According to HSE06, AuHfPdPt [No. 119] has a density of states N(E) averaged over approximately EF ± 0.2 eV of 0.241 states/eV per atom, a mean Fermi velocity ⟨vF⟩ of 7.946 10⁵ m/s, a shear modulus (VRH average) of 85.02 GPa, a Hill Young's modulus EH of 223.6 GPa, a stiffness matrix element C11 of 269.2 GPa and a stiffness matrix element C12 of 168.7 GPa.

According to PBEsol, Au2BiCu2Sn [No. 107] has a ΔHf of -0.05 eV per atom.